Simulation summary

intermetallic RhPd4Zn5 in P4/mmm, no. 123 by r2SCAN → density of states within about 0.2 eV of the Fermi level 0.256 states/eV per atom
yttrium cobalt germanide YCo2Ge2 in I4/mmm, no. 139, (100) face, 7.8 Å slab by HSE06 → density of states within about 0.2 eV of the Fermi level 0.426 states/eV per atom
intermetallic Ba2RhNi2(11-20) in R-3m, no. 166, 6.3 Å slab by r2SCAN → density of states within about 0.2 eV of the Fermi level 1.167 states/eV per atom
ordered W0.5Mo0.5Al(110) in P4mm, no. 99, 11.4 Å slab by HSE06 → density of states within about 0.2 eV of the Fermi level 0.342 states/eV per atom